Calculated properties

CsK2I3 [P-3m1, No. 164] by AM05 => conduction-band effective mass 0.35 m₀
ordered Cd0.2Hg0.2Zn0.6O [R3m, No. 160] by r2SCAN => density 7.139 g/cm^3, mean NN distance 2.023 Å, cell parameter a 3.325 Å, length of lattice vector c 42.95 Å, average distance from the O site to its 4 nearest neighbors 2.085 Å